DFT results

Task: estimate the LDA result for a sheet of Hf2ZrS6 (C2/m) (2 layers).
Answer: ionization energy 6.49 eV

Task: estimate the PBEsol result for Sn substituting for I in LiIO3 (P3) (1 in 6).
Answer: net spin magnetisation per cell 0.998 Bohr magnetons and maximum site-projected spin moment 0.105 Bohr magnetons